HSE (33% exact exchange) defect energies in mass action predicts that SnS, doped with 10^19.8 cm⁻³ Na, grown at 600 °C with anion share 1 has a log10 of the holes per cm³ of 19.83, a log10 of the compensating charge per cm³ of 16.04, a log10 of the solubility per cm³ of 20.02 and a supersaturation of -0.0837 eV.